Computed values

Within r²SCAN+rVV10, Cs$_{6}$GaBi$_{3}$ in No. 11 is found to have an energy above competing phases of -40 meV/atom.
Within r²SCAN, Bi$_{2}$MnFeO$_{6}$ in No. 1 (remark: with spin-orbit coupling) is found to have an energy above competing phases of 47 meV/atom.
Within r²SCAN+D4, La$_{4}$SbO$_{4}$I in No. 12 is found to have an energy above competing phases of 10 meV/atom.
Within r²SCAN, Cr$_{5}$C$_{2}$Se in No. 65 is found to have an energy above competing phases of 125 meV/atom and a states at Fermi level of 0.44 per eV per atom.
Within r²SCAN, CaSn(CO$_{3}$)$_{2}$ in No. 2 is found to have an energy above competing phases of 82 meV/atom.
Fe3Mo2F15 in C2/m was studied in r²SCAN+U, where its energy above competing phases equals 26 meV/atom.
Sr$_{3}$Tm$_{2}$Si$_{5}$ in No. 11 was studied in r²SCAN, where its energy above competing phases equals 54 meV/atom and its states at Fermi level equals 0.41 per eV per atom.
Within r²SCAN, ThTi$_{6}$N$_{2}$ in No. 18 is found to have an energy above competing phases of 45 meV/atom, a cohesive energy of 5.77 eV/atom and a states at Fermi level of 0.62 per eV per atom.
Y$_{2}$TaTe$_{5}$ in No. 2 was studied in r²SCAN+rVV10, where its energy above competing phases equals 44 meV/atom and its states at Fermi level equals 0.20 per eV per atom.
Within r²SCAN+U, NiTiSiO5 in Pnma is found to have an energy above competing phases of -8 meV/atom.
MgTiNb$_{2}$ in No. 6 was studied in r²SCAN, where its energy above competing phases equals 22 meV/atom and its states at Fermi level equals 1.02 per eV per atom.
IrHfAg₂O₅ in P1 was studied in r²SCAN, where its energy above competing phases equals 50 meV/atom and its states at Fermi level equals 0.15 per eV per atom.